Simulation summary

[DFT-r2SCAN] Mg2Zn3S4Se(100) surface (I-4m2, #119), slab thickness = 5.8 Å: calculated VBM–CBM gap = 2.75 eV
[SOGGA] TaRhNiZn (I-4m2, #119), W at the Ta position, 1 out of 8 (remark: doubtful: the average over energy may be far from the value at the Fermi level itself, and can even change the other way): average DOS within approximately ±0.4 eV of the Fermi level = 0.594 states/eV per atom
[DFT-r2SCAN] Ga4Al4As7Sb (Cm, #8), neutral As vacancy (site 3 of 7), 32 atoms/cell: mean outward NN displacement Δr around the defect = -0.138 Å, largest host-atom relaxation distance = 0.651 Å
[r²SCAN+rVV10] Mo2Ru3Ni (Cm): average DOS within approximately ±0.4 eV of the Fermi level = 0.972 states/eV per atom
[DFT-r2SCAN] Al3Ga3N5P (P1, #1): average volume per atom = 12.2 A^3/atom
[rev-vdW-DF2] ordered Ba0.5Ca0.5 (R-3m, #166), Sr at the Ca position, 1 out of 16: average DOS within approximately ±0.4 eV of the Fermi level = 1.357 states/eV per atom
[SOGGA] Ba5Ga2Sb (Fmmm, #69): average DOS within approximately ±0.4 eV of the Fermi level = 0.967 states/eV per atom
[HSEsol] Fe5Si (P4/mmm), (110) surface, 7.9 Å film: magnetic moment per atom = 2.31 Bohr magnetons per atom